1. Li4Np3S8 in R-3m: r2SCAN shifted to the HSE06 gap refractive index perpendicular to the c axis at 589 nm 2.56, refractive index along the c axis at 589 nm 2.27